Computed values

Calculations on ordered Hf₀.₇₅Zr₀.₂₅O₂ [Pm] with DFT (PBEsol) yield a hole eff. mass (directional harmonic avg.) of 1.052 m0, a GH of 103.5 GPa, an aggregate Young's modulus Y (VRH) of 273.3 GPa, a highest Γ-point phonon frequency of the simulation cell of 687.0 1/cm, a mixing energy relative to HfO₂ and ZrO₂ in the Pnma structure of 0.184 meV per atom and a Voigt-Reuss-Hill Poisson ratio ν_VRH of 0.320.
With r2SCAN meta-GGA, we obtain for PbCd₄Te₂Se₃ [Cm] a hole eff. mass (directional harmonic avg.) of 1.251 m0 and a highest Γ-point phonon frequency of the simulation cell of 192.5 1/cm.
With TASK, we obtain for ordered Ba₀.₇₅Ca₀.₂₅HN [I4mm] (remark: doubtful) a hole eff. mass (directional harmonic avg.) of 1.004 m0.
With HSE06 hybrid DFT, we obtain for Cs₄GaI₅ [I4] (remark: doubtful) a hole eff. mass (directional harmonic avg.) of 3.035 m0.
With DFT-LDA, we obtain for ordered In₀.₄Ga₀.₆P₀.₈Sb₀.₂ [Cm] a hole eff. mass (directional harmonic avg.) of 0.112 m0 and a mixing energy relative to In₅P₄Sb and Ga₅P₄Sb in the Cm structure of 9.524 meV per atom.
Calculations on NaPSSe2 [Immm] with DFT (PBEsol) (remark: doubtful) yield a hole eff. mass (directional harmonic avg.) of 0.628 m0.
Calculations on ScAuTe₂ [R-3m] with OFR2 (remark: doubtful: the gap is so narrow that the bands may be inverted) yield a hole eff. mass (directional harmonic avg.) of 0.248 m0.
Calculations on AgIn2GaF6 [P-3m1] with DFT (PBEsol) (remark: doubtful) yield a hole eff. mass (directional harmonic avg.) of 1.852 m0.
Calculations on Hg4Zn4Se3S5 [P1] with r2SCAN meta-GGA yield a hole eff. mass (directional harmonic avg.) of 0.233 m0, a highest Γ-point phonon frequency of the simulation cell of 314.8 1/cm and a mixing energy relative to HgZnS₂ and HgZnSe₂ in the Pna21 structure of 1.749 meV per atom.
Calculations on Sr₃ZnO₄ [Cmmm] with r2SCAN meta-GGA (remark: doubtful) yield a hole eff. mass (directional harmonic avg.) of 0.919 m0.
With BEEF-vdW, we obtain for CdPbC₄N₄S₄ [C2] (remark: doubtful: it relaxed to a cell whose proportions differ from the given one's by over 8%) a hole eff. mass (directional harmonic avg.) of 3.972 m0.
Calculations on LiVS₃ [Cm] with r2SCAN+D3(BJ)-ATM yield a hole eff. mass (directional harmonic avg.) of 1.636 m0.
Calculations on TlMgZnBO₃Br₂ [R3] with LDA+U yield a hole eff. mass (directional harmonic avg.) of 2.079 m0.
With LMBJ, we obtain for LaSbO₄ [Cmmm] a hole eff. mass (directional harmonic avg.) of 1.259 m0.
Calculations on GeSi₁₁ [P3m1] with GFN1-xTB (tight binding) yield a hole eff. mass (directional harmonic avg.) of 0.366 m0.
With r2SCAN+D3(BJ), we obtain for SrBi₂HfO₆ [R3] a hole eff. mass (directional harmonic avg.) of 3.051 m0.